1. ordered W₀.₅Mo₀.₅O₂ (#8), pressure: 2 GPa: LDA theoretical band-gap energy 0.77 eV
2. intermetallic Mn₅FeSn₂ (#38), +2% [010] uniaxial strain, lateral dimensions fixed: PBEsol magnetization M 1.22 μB per atom
3. lead hafnium titanium oxide Pb₂HfTiO₆ (#99), [001] axis strained uniaxially by -0.5%: PBEsol average transverse strain 0.126 %
4. PbSi7C8 (P3m1): GFN1-xTB (tight binding) mh* (harmonic average over directions) 1.603 mₑ
5. zinc metasilicate (#161): PET-OMat-S (machine-learned potential) stiffness matrix element C44 116.1 GPa, Poisson's ratio from the Hill-averaged bulk and shear moduli 0.254, longitudinal acoustic velocity (polycrystalline average) 8.725 km/s, polycrystalline transverse sound velocity 5.012 km/s, Debye temperature (elastic) 806.1 K
6. D022 NbAl3 (I4/mmm): PBEsol formation enthalpy -0.43 eV atom⁻¹
7. intermetallic InAgAu₂Sn₂ (#71): PBE volume 22.4 Å^3/atom
8. ZrTiSi2 (P21/m), +0.5% biaxial strain in the (010) plane: MACE-MPA-0 (machine-learned potential) volume 16.4 Å^3/atom
9. antifluorite lithium oxide: LDA mh* (harmonic average over directions) 1.342 mₑ
10. tantalum niobium carbide TaNb₂C₃ (#71), (001) plane strained biaxially by +0.5%: PBEsol theoretical band-gap energy 0.00 eV
11. strontium iron nitride Sr₃FeN₃ (#176): PBE (remark: not the ground state; doubtful: it includes the strain energy of another functional's geometry) formation enthalpy -0.89 eV atom⁻¹
12. RbPbI₂Br (#47): r²SCAN theoretical band-gap energy 2.59 eV